Calculated properties

Within r2SCAN molecular dynamics, one impact of a neutral 35 eV Ar atom on Br-terminated Si(100)-(2×1) (one Br per dimer atom) (incident along the normal, aimed at a point 0.1 Å from the highest atom, which is Br, on a line that passes 0.10 Å from Br 2.1 Å above the top and 0.70 Å from Si at the top, slab at 0 K) (remark: one trajectory, not a mean) is found to have a kinetic energy of the retained atoms at the end of the 698 fs run of 7.57 eV, a final potential energy gain after 698 fs of 10.45 eV and a heat carried away to the surrounding material via damping during the entire 698 fs simulation of 11.22 eV.
One impact of a neutral 25 eV H atom on rearranged form of bare β-Si3N4(0001) (incident along the normal, aimed at a point 0.1 Å from the highest Si atom, on a line that passes 0.10 Å from Si 0.6 Å below the top and 1.66 Å from N at the top, slab at 0 K) was studied in r2SCAN molecular dynamics (remark: the pseudopotentials make the closest collision's repulsion too low; one trajectory, not a mean), where its kinetic energy of the retained atoms at the end of the 75 fs run equals 1.16 eV, its final potential energy gain after 75 fs equals 1.33 eV and its heat carried away to the surrounding material via damping during the entire 75 fs simulation equals 0.35 eV.